Computed values

wz-Al0.83Sc0.17N containing compensating V_cation (4.17% of cation sites) and V_N (4.17% of N sites), stress-free, Al38Sc8N46 SQS supercell, one configuration / HSE06 (remark: the same calculation in r2SCAN+rVV10 missed its lab check) / high-frequency dielectric constant perpendicular to the c axis: 4.47 / ε_∞ parallel to c: 4.61
wurtzite GaN with Ca on 16.7% of the cation sites and Hf on 16.7% of the cation sites, (0001) film at +2% biaxial strain, one quasi-random Ga32Ca8Hf8N48 cell / r²SCAN+rVV10 (remark: this method missed its lab check) / high-frequency dielectric constant perpendicular to the c axis: 5.89 / ε_∞ parallel to c: 5.96
(Ca, Ti)-codoped w-GaN with Ca on 8.33% and Ti on 8.33% of cation sites, stress-free, Ga40Ca4Ti4N48 SQS supercell, one configuration / r²SCAN+rVV10 (remark: this method missed its lab check) / high-frequency dielectric constant perpendicular to the c axis: 5.77 / ε_∞ parallel to c: 6.01
wurtzite ZnO with Mg on 16.7% of the cation sites, (0001) film at +1% biaxial strain, one quasi-random Zn40Mg8O48 cell / LDA (remark: the same calculation in r2SCAN+rVV10 missed its lab check) / high-frequency dielectric constant perpendicular to the c axis: 4.44 / ε_∞ parallel to c: 4.50
yttrium-doped wurtzite Al0.67Sc0.33N (16.7% of cation sites), stress-free, Al24Sc16Y8N48 SQS supercell, one configuration / r²SCAN (remark: the same calculation in r2SCAN+rVV10 missed its lab check) / high-frequency dielectric constant perpendicular to the c axis: 5.38 / ε_∞ parallel to c: 5.57
w-Al0.67Sc0.33N with 6.25% Hf and 2.08% compensating vacancies on the cation sublattice, stress-free, Al28Sc16Hf3N48 SQS supercell, one configuration / HSE06 (remark: the same calculation in r2SCAN+rVV10 missed its lab check) / high-frequency dielectric constant perpendicular to the c axis: 4.88 / ε_∞ parallel to c: 5.15
lanthanum-doped wurtzite AlN (33.3% of cation sites), stress-free, Al32La16N48 SQS supercell, one configuration / r²SCAN+rVV10 (remark: this method missed its lab check) / high-frequency dielectric constant perpendicular to the c axis: 6.03 / ε_∞ parallel to c: 6.00
wurtzite AlN with Mg on 8.33% of the cation sites and Hf on 8.33% of the cation sites, (0001) film at 0% biaxial strain, one quasi-random Al40Mg4Hf4N48 cell / LDA (remark: the same calculation in r2SCAN+rVV10 missed its lab check) / high-frequency dielectric constant perpendicular to the c axis: 4.80 / ε_∞ parallel to c: 5.10
wurtzite Al0.67Sc0.33N alloyed with Si at 8.33% of the metal sites and C at 8.33% of the non-metal sites, stress-free, Al28Sc16Si4C4N44 SQS supercell, one configuration / HSE06 (remark: the same calculation in r2SCAN+rVV10 missed its lab check) / high-frequency dielectric constant perpendicular to the c axis: 4.97 / ε_∞ parallel to c: 5.25
wurtzite AlN with Ca on 16.7% of the cation sites and Si on 16.7% of the cation sites, (0001) film at +3% biaxial strain, one quasi-random Al32Ca8Si8N48 cell / r²SCAN+rVV10 (remark: this method missed its lab check) / high-frequency dielectric constant perpendicular to the c axis: 4.58 / ε_∞ parallel to c: 4.62
beryllium-doped wurtzite ZnO (8.33% of cation sites), stress-free, Zn44Be4O48 SQS supercell, one configuration / r²SCAN (remark: the same calculation in r2SCAN+rVV10 missed its lab check) / high-frequency dielectric constant perpendicular to the c axis: 4.14 / ε_∞ parallel to c: 4.21
(Mg, Sn)-codoped w-AlN with Mg on 16.7% and Sn on 16.7% of cation sites, stress-free, Al32Mg8Sn8N48 SQS supercell, one configuration / LDA (remark: the same calculation in r2SCAN+rVV10 missed its lab check) / high-frequency dielectric constant perpendicular to the c axis: 5.05 / ε_∞ parallel to c: 5.32
(Ca, Hf)-codoped w-AlN with Ca on 8.33% and Hf on 8.33% of cation sites, (0001) film, in-plane biaxial strain +1%, a single quasi-random Al40Ca4Hf4N48 configuration / r²SCAN (remark: the same calculation in r2SCAN+rVV10 missed its lab check) / high-frequency dielectric constant perpendicular to the c axis: 4.60 / ε_∞ parallel to c: 4.82
(Zn, Zr)-codoped w-Al0.75Sc0.25N with Zn on 8.33% and Zr on 8.33% of cation sites, stress-free, Al28Sc12Zr4Zn4N48 SQS supercell, one configuration / LDA (remark: the same calculation in r2SCAN+rVV10 missed its lab check) / high-frequency dielectric constant perpendicular to the c axis: 5.73 / ε_∞ parallel to c: 6.08
wurtzite Al0.67Sc0.33N with Mg on 4.17% of the cation sites and Hf on 4.17% of the cation sites, stress-free, one quasi-random Al28Sc16Hf2Mg2N48 cell / GGA-PBEsol (remark: the same calculation in r2SCAN+rVV10 missed its lab check) / high-frequency dielectric constant perpendicular to the c axis: 5.53 / ε_∞ parallel to c: 5.90
(Sr, Hf)-codoped w-AlN with Sr on 25% and Hf on 25% of cation sites, stress-free, Al24Sr12Hf12N48 SQS supercell, one configuration / GGA-PBEsol (remark: the same calculation in r2SCAN+rVV10 missed its lab check) / high-frequency dielectric constant perpendicular to the c axis: 6.00 / ε_∞ parallel to c: 6.14
(Mg, Hf)-codoped w-GaN with Mg on 8.33% and Hf on 8.33% of cation sites, (0001) film, in-plane biaxial strain 0%, a single quasi-random Ga40Mg4Hf4N48 configuration / r²SCAN+rVV10 (remark: this method missed its lab check) / high-frequency dielectric constant perpendicular to the c axis: 5.50 / ε_∞ parallel to c: 5.69
wurtzite AlN with Mg on 12.5% of the cation sites and Ti on 12.5% of the cation sites, stress-free, one quasi-random Al36Mg6Ti6N48 cell / LDA (remark: the same calculation in r2SCAN+rVV10 missed its lab check) / high-frequency dielectric constant perpendicular to the c axis: 5.12 / ε_∞ parallel to c: 5.55
calcium-doped wurtzite ZnO (33.3% of cation sites), stress-free, Zn32Ca16O48 SQS supercell, one configuration / LDA (remark: the same calculation in r2SCAN+rVV10 missed its lab check) / high-frequency dielectric constant perpendicular to the c axis: 4.18 / ε_∞ parallel to c: 4.20
cation-deficient wurtzite AlN with 2.08% of cation sites vacant to compensate O on 6.25% of anion sites, (0001)-oriented film, -2% biaxial strain, Al47N45O3 supercell / LDA (remark: the same calculation in r2SCAN+rVV10 missed its lab check) / high-frequency dielectric constant perpendicular to the c axis: 4.30 / ε_∞ parallel to c: 4.55
wurtzite AlN with Zn on 8.33% of the cation sites and Zr on 8.33% of the cation sites, (0001) film at -2% biaxial strain, one quasi-random Al40Zn4Zr4N48 cell / r²SCAN+rVV10 (remark: this method missed its lab check) / high-frequency dielectric constant perpendicular to the c axis: 4.68 / ε_∞ parallel to c: 4.99
indium-doped wurtzite GaN (33.3% of cation sites), stress-free, Ga32In16N48 SQS supercell, one configuration / LDA (remark: the same calculation in r2SCAN+rVV10 missed its lab check) / high-frequency dielectric constant perpendicular to the c axis: 6.55 / ε_∞ parallel to c: 6.76
gadolinium-doped wurtzite AlN (16.7% of cation sites), (0001) film, in-plane biaxial strain 0%, a single quasi-random Al40Gd8N48 configuration / r²SCAN (remark: the same calculation in r2SCAN+rVV10 missed its lab check) / high-frequency dielectric constant perpendicular to the c axis: 4.83 / ε_∞ parallel to c: 4.95
gadolinium-doped wurtzite GaN (8.33% of cation sites), stress-free, Ga44Gd4N48 SQS supercell, one configuration / GGA-PBEsol (remark: the same calculation in r2SCAN+rVV10 missed its lab check) / high-frequency dielectric constant perpendicular to the c axis: 6.15 / ε_∞ parallel to c: 6.32